Computed values

1. tetragonal RaIn2Po4 (I422): r²SCAN+rVV10 mean Bader charge (Ra) 1.43 e, mean Bader charge (In) 0.65 e, mean Bader charge (Po) -0.68 e
2. monoclinic TlRhBr6 (C2/m): r²SCAN+rVV10 band centre from the valence band top (filled shells, Br 4p) -2.15 eV